Ag2SrGeSe2S2 [C2] | r2SCAN + SOC | SOC-induced valence-band spin splitting: 0.00 meV | spin splitting of the conduction band: 0.00 meV | conduction band spin splitting parameter α_c: 0.14 eV Å
Ru2RhPt6 [C2/m] | r2SCAN | B_0: 281 GPa
Ti4PTe5 [C2/m] | r2SCAN | imaginary part of the interband dielectric function at 0.5 eV: 26 | imaginary part of the interband dielectric function at 0.75 eV: 19 | imaginary part of the interband dielectric function at 1 eV: 22 | imaginary part of the interband dielectric function at 1.25 eV: 28 | imaginary part of the interband dielectric function at 1.5 eV: 20 | imaginary part of the interband dielectric function at 2 eV: 12
ZrU3Sb5 [P63/mcm] | r2SCAN+rVV10 | max. atomic-sphere spin moment m_s: 2.55 μB | energy of the most stable non-altermagnetic spin configuration with respect to the most stable altermagnetic one: -27 meV per magnetic atom
Hf2V2Rh [I4/mmm] | r2SCAN | electric field gradient (EFG) V_zz at hafnium nuclei: 4.15 ×10²¹ V/m² | quadrupole asymmetry parameter for hafnium: 0.84 | absolute value of the nuclear quadrupole coupling constant of hafnium: 338 MHz | highest ν_NQR(Hf): 66.9 MHz | electric field gradient (EFG) V_zz at vanadium nuclei: 3.24 ×10²¹ V/m² | quadrupole asymmetry parameter for vanadium: 0.03
C8H10MnN4O6 [P21/c] | HSE06 | calculated direct band gap: 4.15 eV
Co3YB2 [P6/mmm] | r2SCAN | minimum cobalt–boron bond distance d_min: 2.07 Å | minimum yttrium–boron bond distance d_min: 2.91 Å
TiCuKSe2S [P21/m] | r2SCAN | minimum copper–selenium bond distance d_min: 2.38 Å | minimum titanium–sulfur bond distance d_min: 2.49 Å | minimum potassium–sulfur bond distance d_min: 3.17 Å
CuV3P4O16 [Pm] | r2SCAN+U | volume magnetization μ_0M: 0.17 T
Pt2PdMg3 [P4/mmm] | r2SCAN | plasma frequency: 7.14 eV | root-mean-square Fermi velocity: 12.2 ×10⁵ m/s | ρ_0λ product: 12.2 ×10⁻¹⁶ Ω m² | smallest principal plasma frequency: 6.63 eV | max. plasma freq.: 8.06 eV | ρλ along the most favorable axis: 9.69 ×10⁻¹⁶ Ω m²
BaCu(TeO3)2 [C2/c] | r2SCAN | rate of change of the band gap with pressure: -5.5 meV/GPa | calculated change in band gap per unit volumetric strain: 0.20 eV | calculated logarithmic volume derivative of the minimum direct bandgap: 0.25 eV | volume dependence of the magnetic moment, ∂ln m/∂ln V: -0.09 | inverse volume compressibility: 35.8 GPa
Sn2Ga3Fe5 [Cmcm] | r2SCAN | total spin magnetization with SOC: 11.72 μB per formula unit